First-principles data

PET-MAD-S 1.6 (machine-learned potential) predicts that a neutral C-on-Si antisite in Ge2SiC (P-4m2) (32-atom cell, from the pure elements) has a formation energy E_f of 0.8 eV. MACE-MPA-0 (machine-learned potential) predicts that a neutral S vacancy in MnS2 (Pa-3) (24-atom cell, Mn-rich) has a formation energy E_f of 1.1 eV. PET-OMat-S (machine-learned potential) gives a neutral Al vacancy (next to 10 Al and 2 Mo) in MoAl5 (P-1) (36-atom cell, Mo-rich) a formation energy E_f of 0.9 eV. DFT-PBE gives a neutral Ge monovacancy (VGe) (site 5 of 6) in ordered Sn0.25Ge0.75 (P3m1) (32-atom cell, Ge-rich) a formation energy E_f of 1.9 eV. rev-vdW-DF2 predicts that a neutral Ga monovacancy (VGa) (site 3 of 3) in ordered In0.5Ga0.5Te (Pm) (24-atom cell, from the pure elements) (remark: doubtful: it includes the strain energy of another functional's geometry) has a formation energy E_f of -0.1 eV. DFT (LDA) gives a neutral S monovacancy (VS) (site 3 of 4) in ordered Ti0.5Zr0.5S2 (P3m1) (24-atom cell, from the pure elements) (remark: doubtful: it includes the strain energy of another functional's geometry) a formation energy E_f of 2.4 eV. DFT-r2SCAN gives a neutral Ge-on-Nb antisite (GeNb) in NbGe3 (Pm-3n) (32-atom cell, Nb-rich) a formation energy E_f of 0.7 eV. DFT-PBE gives a neutral Ag monovacancy (VAg) (3-fold site) in HgAg5SbO6 (P-31c) (26-atom cell, from the pure elements) a formation energy E_f of 0.9 eV. PET-OMat-S (machine-learned potential) predicts that a neutral Hf vacancy in C15 HfZn2 (Fd-3m) (24-atom cell, Hf-rich) has a formation energy E_f of 2.1 eV. PET-OMAD-S (machine-learned potential) gives a neutral C-on-Si antisite (CSi) (site 2 of 2) in 4H-silicon carbide (32-atom cell, C-rich) a formation energy E_f of 3.2 eV. SevenNet-l3i5 (machine-learned potential) predicts that a neutral Ge-on-Hf antisite (GeHf) in scheelite-type hafnium germanate (24-atom cell, from the pure elements) has a formation energy E_f of 8.1 eV. vdW-DF-C09 gives the neutral Te self-interstitial (Te(i)) in ordered MoS1.25Se0.25Te0.5 (P3m1) (36-atom cell, from the pure elements) (remark: doubtful: it includes the strain energy of another functional's geometry) a formation energy E_f of 2.3 eV. DFT-PBEsol gives a neutral Mg vacancy in MgZnO2 (R-3m) (under -1.5% of biaxial strain in the (0001) plane ({111} on the underlying cubic axes), 28-atom cell, from the pure elements) a formation energy E_f of 7.1 eV. SevenNet-l3i5 (machine-learned potential) gives the neutral O self-interstitial (O(i)) in ordered Sn0.25Ge0.5Si0.25O2 (C2/m) (36-atom cell, from the pure elements) a formation energy E_f of 2.1 eV. WC predicts that a neutral Sb monovacancy (VSb) (site 1 of 4) in Al2GaSb3 (Cm) (36-atom cell, from the pure elements) (remark: doubtful: it includes the strain energy of another functional's geometry) has a formation energy E_f of 2.8 eV. PET-MAD-S 1.6 (machine-learned potential) gives a neutral Te monovacancy (VTe) (site 1 of 3) in NbSeTe (Cm) (27-atom cell, from the pure elements) (remark: doubtful: it includes the strain energy of another functional's geometry) a formation energy E_f of 2.0 eV. DFT-r2SCAN predicts that a neutral P monovacancy (VP) in CuAu-ordered GaP0.5As0.5 (32-atom cell, from the pure elements) has a formation energy E_f of 4.0 eV. DFT-PBEsol predicts that a neutral O vacancy (next to 3 Rh and 1 Zn) in MgZnRh4O8 (F-43m) (28-atom cell, from the pure elements) has a formation energy E_f of 2.9 eV. DFT-PBE predicts that a neutral Ti monovacancy (VTi) in ordered Ti0.5Zr0.5N (P4/mmm) (32-atom cell, from the pure elements) has a formation energy E_f of 2.6 eV. AM05 predicts that a neutral Li-on-Co antisite (LiCo) (site 1 of 2) in Co2Li (P63/mmc) (36-atom cell, Li-rich) (remark: doubtful: it includes the strain energy of another functional's geometry) has a formation energy E_f of 0.9 eV. PET-OMat-S (machine-learned potential) gives a neutral Ti vacancy in Ti2AlC MAX phase (P63/mmc) (32-atom cell, from the pure elements) a formation energy E_f of 5.1 eV. DFT-PBE predicts that neutral interstitial H (H(i)) in Nb2CN (Pmm2) (32-atom cell, from the pure elements) has a formation energy E_f of 0.1 eV. DFT-r2SCAN gives a neutral O monovacancy (VO) (5-fold site) in ordered Ba0.5Sr0.5TiO3 (R3m) (30-atom cell, from the pure elements) a formation energy E_f of 5.8 eV. DFT-r2SCAN predicts that a neutral Au monovacancy (VAu) in Au2Na (I41/amd) (under -0.5% of biaxial strain in the (001) plane, 24-atom cell, Na-rich) has a formation energy E_f of 0.5 eV.